First-principles data

clean m-HfO$_2$(001), surface Hf atom (bonded to 5 O, and to F of the adsorbate; 0.8 Å below the adsorbate-free surface's top heavy atom) beside intact adsorbed XeF2, coverage 0.95 per nm²; r²SCAN+rVV10 (remark: the surface is metastable, as it has a lower form; at best metastable, as a reacted form is lower); d$_{min}$(Hf–O): 1.95 Å; length of the longest hafnium–oxygen bond: 2.39 Å; Hf(surface)-F(adsorbate) bond distance: 2.22 Å